| Formula | Case | Method | Remark | Result |
|---|---|---|---|---|
| amorphous InGaZnO4 with 6.9 OH/nm² | reaction O-H* + O-SiH(NMe2)2* → (O)2SiH(NMe2)* + HNMe2 (later ligand exchange; following O-H* + SiH(NMe2)3 → O-SiH(NMe2)2* + HNMe2; the grafted Si is bonded to one O of the surface), 1.16 nm² surface cell | transition-state theory on r2SCAN+rVV10 | this method missed its lab check on barriers; may be largely strain; one patch of a glass that a learned potential made | log10 of the rate constant in s⁻¹ at 100 °C -4.6; log10 of the rate constant in s⁻¹ at 200 °C -0.9; log10 of the rate constant in s⁻¹ at 300 °C 1.6; log10 of the rate constant in s⁻¹ at 400 °C 3.3 |
| amorphous SiO2 with 4.1 OH per nm² | S atom (in C2H5S; bonded to C, and to Si of the surface) of the adsorbed product of the step OH* + EtSH → SEt* + H2O, coverage 0.69 per nm² | HSE06 ΔSCF on r2SCAN+rVV10 geometries | not checked against measurements; one small patch, and a learned potential made the glass; the surface is metastable, as it has a lower form; the product may have lower forms | S 2p3/2 core-level shift (CLS) referenced to S bonded to H and C in gas-phase C2H5SH -0.79 eV |